First-principles data

r2SCAN predicts that interstitial C in monoclinic HfO2 (space group P21/c) (net spin 0 μB at charge 0 and 1 μB at charge -1, in a metastable form at charge -1) (remark: a lower electronic state was found; one charge is never the lowest (negative U); such energies were too low in their lab check) has a vertical photoionization energy (electron release from charge -1) of 2.81 eV.